Simulation summary

| Compound | Case | Theory | Remark | Shortest C–Ru bond length between adsorbate and surface [angstrom] | Maximum Ru–C bond distance in the adsorbate [angstrom] | Largest C-C bond length inside the adsorbate [angstrom] |
|---|---|---|---|---|---|---|
| Ru(C6H6)(chd) adsorbed on Ru(0001) precovered with 1.3 chd per nm² | 1.59 nm² cell, chd: 1,3-cyclohexadiene | rev-vdW-DF2 | the search may have missed a lower arrangement of the layer | 2.24 | 2.33 | 1.54 |